Calculated properties

Crystal	Space group	Case	Theory	Remark	Result
pristine TiC(100)	-	reaction MoCl5 → MoCl4* + Cl*, slab cell with a surface area of 1.21 nm²	rev-vdW-DF2//r2SCAN+rVV10	r2SCAN+rVV10 missed its lab check on barriers	energy barrier with respect to the adsorbed state 1.00 eV; transition-state energy relative to the separated reactants -3.01 eV
nickel disilicide	Fm-3m	free-standing 1.26 nm thick (100) film, 9 atomic layers thick, Si-terminated top and bottom, current in the [011] direction at 300 K	PBEsol on rescaled r2SCAN geometries	not checked against measurements	ballistic conductance per unit width for a Fermi level shift of -0.2 eV 11.5 G₀/nm; ballistic conductance per unit width for a Fermi level shift of -0.1 eV 11.7 G₀/nm; ballistic conductance per unit width for a Fermi level shift of +0.1 eV 12.1 G₀/nm; ballistic conductance per unit width for a Fermi level shift of +0.2 eV 12.1 G₀/nm